r2SCAN run on Cu2AsSe3 (Fdd2) finished: mean Bader basin volume V_Bader of Cu = 15.0 Å³, mean Bader basin volume V_Bader of As = 22.1 Å³, mean Bader basin volume V_Bader of Se = 27.2 Å³
r2SCAN+U run on BiMnPaO6 (P312) finished: electron effective mass in the ab plane = 6.9 m_e, electron effective mass along [001] = 3.6 m_e
r2SCAN run on Pd8AgGa2 (C2/m) finished: number of electrons in occupied 4p states per Ga atom = 2.0, occupied Ga 4p band centre relative to EF = -4.09 eV
r2SCAN run on Hf2AuGa2 (P4/mbm) finished: avg. Im ε_inter for λ from 800 to 2500 nm = 25
r2SCAN run on ZnIn14Sn (P4/mmm) finished: CIE L* = 96, redness (a*) = 0.00, colour coordinate b* = 0.00, chroma in the CIE L*a*b* colour space = 0.00
r2SCAN run on Ta2RuAu (I4/mmm) finished: CIE L* = 83, redness (a*) = -2, colour coordinate b* = 5, chroma in the CIE L*a*b* colour space = 5
r2SCAN+U run on TiV2MoO6 (R3) finished: pressure derivative of the band gap = -4.0 meV/GPa, calculated band gap volume deformation potential = 0.82 eV, calculated V(∂Eg^dir/∂V) = 1.03 eV, log-log slope of magnetic moment versus volume = 0.46, modulus of hydrostatic compression = 204 GPa
r2SCAN run on MgAu5Te (P4/mmm) finished: bulk resistivity times mean free path along the axis where the product is largest = 13.1 ×10⁻¹⁶ Ω m²
r2SCAN+rVV10 run on Cs2LiLaI6 (P-3m1) finished: unsigned quadrupole coupling constant (QCC) of Li = 0.030 MHz, highest NQR transition frequency for Li = 0.015 MHz, EFG Vzz (La) = -3.29 ×10²¹ V/m², EFG asymmetry parameter η at the La site = 0.00, unsigned quadrupole coupling constant (QCC) of La = 16.4 MHz, highest NQR transition frequency for La = 3.51 MHz
r2SCAN run on CoPdPt (Cmcm) finished: log-log slope of magnetic moment versus volume = 0.21, modulus of hydrostatic compression = 211 GPa
r2SCAN run on Ag4Al3 (C2/m) finished: imaginary part of the dielectric constant due to interband transitions at 0.5 eV = 80, imaginary part of the dielectric constant due to interband transitions at 0.75 eV = 63, imaginary part of the dielectric constant due to interband transitions at 1 eV = 67, imaginary part of the dielectric constant due to interband transitions at 1.25 eV = 46, imaginary part of the dielectric constant due to interband transitions at 1.5 eV = 31, imaginary part of the dielectric constant due to interband transitions at 2 eV = 19
r2SCAN run on SrMgGa3 (Cmcm) finished: average net Bader charge per Sr atom = 1.35 e, average net Bader charge per Mg atom = 1.46 e, average net Bader charge per Ga atom = -0.94 e